DFT results

Calculations on interstitial Rh in 4H-SiC (P63mc) (4H polytype, charge +2, spin 1/2, about Cs symmetry, nucleus: C with 4 Si at 1.91 to 2.01 Å and 1 Rh at 2.20 Å, 2.2 Å from the atom with the most spin, mean of 2 alike) with HSE06 yield an isotropic ¹³C hyperfine coupling a of 9.17 MHz, an axial ¹³C hyperfine coupling b (A∥ = a + 2b) of 2.07 MHz, a net spin on the atom (in its Voronoi cell) of 0.013 electrons, a net s spin on the atom (in its PAW sphere) of 0.002 electrons and a net p spin on the atom (in its PAW sphere) of 0.004 electrons.
Calculations on a vacancy next to substitutional nitrogen in carbon (Fd-3m, cubic) (charge 0, spin 1/2, about Cs symmetry, nucleus: C with 4 C at 1.54 to 1.56 Å, 2.43 Å from the atom with the most spin, mean of 2 alike) with HSE06 (remark: may be spin-contaminated) yield an isotropic ¹³C hyperfine coupling a of 31.8 MHz, an axial ¹³C hyperfine coupling b (A∥ = a + 2b) of 4.73 MHz, a net spin on the atom (in its Voronoi cell) of 0.036 electrons, a net s spin on the atom (in its PAW sphere) of 0.005 electrons and a net p spin on the atom (in its PAW sphere) of 0.023 electrons.